Within r²SCAN, the (010) facet of PdLa4O7 (space group C2/m, No. 12) (top layer PdLa4O7, then PdLa4O7) is found to have a half the trace of the surface stress tensor (tensile positive) of 1.2 N/m.